formula	space group	case	functional	remark	substitution energy E<sub>sub</sub> [eV]
Y<sub>2</sub>Co<sub>4</sub>GaGe<sub>3</sub>	C222	Ge-site Al (4-fold site), 1 in 9	PET-OMAD-S (machine-learned potential)	-	0.22
TiTaGe	P31m	Ti-site Nb, 1 in 9	DFT (r2SCAN)	-	0.85
K4Zr5O12	P-3m1	Cs substituting for K (site 2 of 2), 1 in 8	PET-OMat-S (machine-learned potential)	-	0.75
Nb<sub>4</sub>FeP	P4/mcc	Nb-site Mo, 1 in 16	DFT (PBEsol)	-	0.31
ScV<sub>2</sub>B<sub>6</sub>	P6/mmm	vanadium-site Zr, 1 in 12	DFT (PBEsol)	-	-0.29
monoclinic BaBiO<sub>3</sub>	C2/m	Bi-site W (site 2 of 2), 1 in 6	DFT (r2SCAN)	-	-5.57
Ti<sub>3</sub>Sn	Pm-3m	Ti-site Pb, 1 in 24	hybrid DFT (HSE06)	-	0.72
NbS	P3m1	Nb-site Mo, 1 in 18	DFT (r2SCAN)	-	1.46
ZnS	P3m1	Zn-site Ta (site 2 of 8), 1 in 24	DFT (r2SCAN)	-	3.43
InNiO<sub>3</sub>	R3c	Ni-site Sn, 1 in 8	DFT (r2SCAN)	doubtful: it includes the strain energy of another functional's geometry	-2.53
CaPt<sub>2</sub>AuO<sub>6</sub>	C2/m	O-site S (3-fold site), 1 in 18	DFT (PBEsol)	-	1.27
Y3CuGeS7	P63	Cl substituting for S (site 2 of 3), 1 in 28	hybrid DFT (HSE06)	-	0.79
CuPtF<sub>6</sub>	R-3	Pt-site Rh, 1 in 4	DFT (r2SCAN)	-	-1.50
FeRh4Si2	R-3m	Ni substituting for Fe, 1 in 4	DFT (r2SCAN)	-	0.29
NbWV<sub>2</sub>O<sub>8</sub>	Cm	O-site N (site 4 of 8), 1 in 24	DFT (PBEsol)	-	2.22
Y<sub>2</sub>Cu<sub>4</sub>AlGe<sub>3</sub>	C222	Ge-site Sn (5-fold site), 1 in 9	DFT (PBEsol)	-	0.61